Calculated properties

Crystal, Symmetry, Case, Functional, Result
Ti3Al, P63/mmc, -, "r²SCAN, from the Fermi surface", average unscreened plasma frequency 2.26 eV
ScAsO3, R3m, -, DFT-HSE06, "lattice contribution to the thermal conductivity at 300 K, maximum over all directions (Boltzmann transport, HSE06) 13.92 W/mK"
Fe2Pt, I4/mmm, "double counting: fixed, bands: r2scan, kelvin: 600, wavelength: 5000", "r²SCAN+DMFT at 600 K with a fixed double counting, paramagnetic, from the conductivity under 0.5 eV", "ħω_p (DMFT, σ(ω) integrated from 0 to 0.5 eV) 4.99 eV"
Li2PbHfF8, I-4, -, PBE0, mean atomic volume 12.6 Å^3/atom
In3PTe3, R3m, -, r²SCAN+rVV10, shear modulus 18 GPa; Young's modulus (Y) 46 GPa
Na2Sr2Ag15, R-3m, -, DFT-r2SCAN, ρ 7.83 g/cc; energy above the lowest-energy combination of other phases 8 meV atom⁻¹; cohesive energy (E_coh) 2.70 eV atom⁻¹; total DOS at the Fermi energy 0.28 per eV per atom
Sc5Sb4S, I4/m, -, r²SCAN+rVV10, ρ 5.23 g/cc; energy above the lowest-energy combination of other phases 42 meV atom⁻¹; cohesive energy (E_coh) 4.83 eV atom⁻¹; total DOS at the Fermi energy 0.26 per eV per atom
YAlCO, P6_3mc, -, "a calculation of effective masses (r²SCAN on HSE06's structure, without spin-orbit coupling)", splitting between the spin-up and spin-down conduction band minima 0.00 eV; vertical energy gap from the conduction band edge to the next band up 0.37 eV; minimum splitting between the top two valence bands near the VBM 0.00 eV; mh* along the lightest direction 0.72 m₀; mh* along the heaviest direction 3.37 m₀; depth of the highest opposite-spin valence state below the valence band maximum 0.00 eV
Na2Pt(OH)6, P-3, -, DFT-HSE06, theoretical band gap 4.48 eV
Ag3BO3, R-3c, "gap: HSE06, wavelength: 589, thickness: 500", DFT-r2SCAN, theoretical Kane energy parameter of the lowest vertical band-to-band transition 0.00 eV
Al8Si, I4/mmm, -, DFT-r2SCAN, "r2SCAN resistivity of a square wire of width 8 nm at 300 K, including any spin-orbit correction 11.9 μΩ·cm; Drude relaxation time at 300 K (r2SCAN, with any spin-orbit correction) 9.5 fs; electrical resistivity due to phonon scattering at 77 K in the Ziman approximation, using r2SCAN with any correction for spin-orbit interaction 0.48 μΩ·cm; Drude plasma energy at the r2SCAN level, with any correction for the spin-orbit interaction 10.83 eV; phonon-limited TCR at 300 K 0.389 % per K; resistivity along the most resistive direction divided by that along the least resistive (r²SCAN, any spin-orbit correction included) 1.03"
Nb2Ga3, P4/m, start: r²SCAN, G0W0 from r²SCAN, hot-electron lifetime at 2 eV (G0W0) 5.3 fs; hot-electron inelastic mean free path at 2 eV calculated with G0W0 1.96 nm; hot-hole lifetime at 2 eV (G0W0) 8.1 fs; hole IMFP at 2 eV (G0W0) 1.8 nm; hot-electron inelastic mean free path at 5 eV calculated with G0W0 0.8 nm